First-principles data

NaGd2CuS4 (space group #63) by r2SCAN -> closest Cu–S contact distance 2.32 Å, closest Gd–S contact distance 2.73 Å, closest Na–S contact distance 2.97 Å
PdSnTe3 (space group #12) by r2SCAN+rVV10 -> conduction-band effective mass 0.51 mₑ